Simulation summary

- ordered Hf₀.₅Ti₀.₅S₂ [Pc], Cl substitutional on S (site 4 of 4), 1/16 substitution: GGA-PBEsol (remark: doubtful: the moment doesn't fit the electron count, so bands are partly filled on this k-mesh) net spin magnetisation per cell 0.854 μ_B, maximum spin magnetic moment on a single atom 0.467 μ_B
- alpha-cristobalite GeO₂ [P4₁2₁2], F substitutional on O, 1/16 substitution: GGA-PBEsol a 4.996 angstrom, lattice constant c 7.508 angstrom, average bond length at the dopant site (2 nearest neighbors) 2.137 angstrom, atomic volume change ΔΩ/Ω_0 4.786 %
- N1 Nb1 Ta1 [P31m], S substitutional on N (site 1 of 2), 1/9 substitution: rSCAN average DOS within approximately ±0.4 eV of the Fermi level 0.440 states/eV per atom
- Ca1 Sb2 (010) surface [P2₁/m], 10.7 Å thick film: r²SCAN γ_surf 0.7 J/m²
- Cd2SeTe [P3m1], (11-20) surface, 6.7 Å film: GGA-PBE γ_surf 0.2 J/m²
- ordered Sn₀.₅Si₀.₅, film with its surfaces parallel to the (100) planes, thickness of about 11 Å, with substitution of the outermost Si by Al: GGA-PBE (remark: doubtful) average DOS within approximately ±0.2 eV of the Fermi level 0.483 states/eV per atom
- Co, film with its surfaces parallel to the (111) planes, thickness of about 8 Å, with substitution of the outermost Co by Ag: GGA-PBEsol magnetic moment per atom 0.8 μ_B/atom
- Al3 As4 Ga3 P2 [P3m1], neutral P vacancy defect (next to 1 Al and 3 Ga), 36 atoms per supercell, pure elements as reference: LDA (remark: doubtful: it includes the strain energy of another functional's geometry) ΔE_f 3.7 eV
- Au2 La1 Si2 (100) surface [I4/mmm], 6.6 Å thick film: GGA-PBE mean NN distance 2.634 angstrom, film thickness measured between the outermost atomic centers 4.637 angstrom, min. internuclear distance 2.406 angstrom
- In2 N1 P5 Sc3 Y1 [C2/m]: GGA-PBEsol mass per unit volume 4.631 g/cm3, mean NN distance 2.477 angstrom, a 11.86 angstrom, cell parameter along the b axis 5.338 angstrom, lattice constant c 7.480 angstrom, lattice parameter β (conventional cell) 109.5 deg
- ordered Ba₀.₈Sr₀.₂ (100) surface [I4/m], 16.2 Å thick film: GGA-PBE (remark: doubtful: it includes the strain energy of another functional's geometry) γ_surf 0.3 J/m²
- Cd2 Mg1 O4 Zn1 [Amm2]: GGA-PBE volume per atom 15 Å^3/atom
- N1 Ta1 Zr1, film with its surfaces parallel to the (100) planes, with a thickness of about 8 Å: GGA-PBE average DOS within approximately ±0.2 eV of the Fermi level 0.837 states/eV per atom
- α-quartz SiO2 [P3221], (0001) surface, 7.3 Å film: HSE06@PBE conduction band minimum below the vacuum level 4.2 eV; vs lab value: SiO2 (phase not stated): electron affinity = 0.9 eV
- SnPt2S3Se3 [Cm], sheet, 1 layer: LDA (remark: doubtful) ionisation energy 5.7 eV
- Al2 Cu1 Ru1 (110) surface [Cmme], 4.3 Å thick film: GGA-PBE average DOS within approximately ±0.2 eV of the Fermi level 0.521 states/eV per atom
- CaH2O2 [P-3m1], sheet, 1 layer: PET-OMat-S+D3(BJ) (machine-learned potential) cleavage energy E_cl 0.6 J/m²
- PbCd5Se3S2Te [Cm]: GGA-PBEsol formation energy from the elements -0.5 eV per atom
- As1 Ga1 In2 Sb2 [Imm2]: PET-MAD-S 1.6 (machine-learned potential) Hill-averaged shear modulus G_H 23.32 GPa, isotropic Young's modulus in the Voigt–Reuss–Hill (VRH) scheme 61.46 GPa, Poisson's ratio from the Hill-averaged bulk and shear moduli 0.318, longitudinal wave speed c_L in a polycrystal 3.560 km/s, transverse wave speed c_T in a polycrystalline solid 1.839 km/s, Debye temperature (elastic) 210.2 K
- Al1 Mo1 Nb1 (11-20) surface [P3m1], 9.0 Å thick film: revPBE average DOS within approximately ±0.2 eV of the Fermi level 0.865 states/eV per atom
- galena (PbS) [Fm-3m]: GGA-PBE B_0 52 GPa; vs lab value: bulk modulus = 62.8 GPa (rocksalt (B1))
- Hf1 Se2 Te2 V1 [Pm], two-dimensional structure, 1-layer: PBE+D3(BJ) cleavage energy E_cl 0.5 J/m²
- C1 Si3 [Pm], neutral O interstitial, 24-atom simulation cell: r2SCAN+rVV10 average DOS within approximately ±0.4 eV of the Fermi level 0.147 states/eV per atom
- Pb [Fm-3m]: GGA-PBE (remark: doubtful) average DOS within approximately ±0.4 eV of the Fermi level 0.506 states/eV per atom